formula & symmetry & theory & result & lab value \\
\hline
Ba2AuIn5 & Cmcm & DFT-r2SCAN & mass density 7.21 g/cm^3; decomposition energy (negative if stable) 49 meV atom⁻¹; cohesive energy per atom 3.02 eV per atom; electronic density of states at the Fermi level N(EF) 0.37 per eV per atom & - \\
Sr2CaO3 & P-3m1 & DFT-r2SCAN & mass density 4.55 g/cm^3; decomposition energy (negative if stable) 25 meV atom⁻¹; cohesive energy per atom 5.40 eV per atom & - \\
ReP3 & Pnma & DFT-r2SCAN & mass density 7.47 g/cm^3; decomposition energy (negative if stable) 13 meV atom⁻¹; cohesive energy per atom 4.84 eV per atom & ReP3 (phase not stated): density 7.3 g/cm³ (pycnometer) \\
NdPd6Au5 & Immm & DFT-r2SCAN & mass density 14.29 g/cm^3; decomposition energy (negative if stable) 15 meV atom⁻¹; electronic density of states at the Fermi level N(EF) 0.24 per eV per atom & - \\
CaFeO4 & I41/a & DFT-r2SCAN & mass density 3.62 g/cm^3; decomposition energy (negative if stable) 98 meV atom⁻¹; cohesive energy per atom 4.82 eV per atom & - \\
magnesium germanium arsenide & I-42d & r2SCAN+rVV10 & mass density 4.20 g/cm^3; decomposition energy (negative if stable) 13 meV atom⁻¹; cohesive energy per atom 3.35 eV per atom & - \\
LiTi4O8 & F-43m & DFT-r2SCAN & mass density 3.69 g/cm^3; decomposition energy (negative if stable) 64 meV atom⁻¹; cohesive energy per atom 6.45 eV per atom; electronic density of states at the Fermi level N(EF) 0.28 per eV per atom & - \\
Zr6PdBi2 & P-62m & DFT-r2SCAN & mass density 8.69 g/cm^3; decomposition energy (negative if stable) -30 meV atom⁻¹; cohesive energy per atom 5.23 eV per atom; electronic density of states at the Fermi level N(EF) 0.65 per eV per atom & - \\
ordered Ba0.5Sr0.5PbO3 & Pmn2_1 & DFT-r2SCAN & mass density 7.97 g/cm^3; decomposition energy (negative if stable) 9 meV atom⁻¹; cohesive energy per atom 4.57 eV per atom & - \\
Ca4RhIn & P-1 & DFT-r2SCAN & mass density 3.52 g/cm^3; decomposition energy (negative if stable) -4 meV atom⁻¹; cohesive energy per atom 3.12 eV per atom; electronic density of states at the Fermi level N(EF) 0.41 per eV per atom & - \\
BaTiOF4 & Pbcm & DFT-r2SCAN & mass density 4.70 g/cm^3; decomposition energy (negative if stable) -25 meV atom⁻¹; cohesive energy per atom 5.78 eV per atom & - \\
CsEr2Cu3Se5 & Cmcm & DFT-r2SCAN & mass density 6.80 g/cm^3; decomposition energy (negative if stable) 6 meV atom⁻¹ & - \\